{"compound": "platinum diarsenide (PtAs2)", "space_group": "P-3m1, trigonal", "method": "PW91", "density of states within about 0.2 eV of the Fermi level [states/eV per atom]": 0.460, "mean Fermi velocity [10⁵ m/s]": 10.14}
{"compound": "ScSbSe2Te", "space_group": "R3m, rhombohedral", "system": "ultrathin sheet, 1L", "method": "MACE-MPA-0+D3(BJ) (machine-learned potential)", "cleavage energy [J/m2]": 0.51}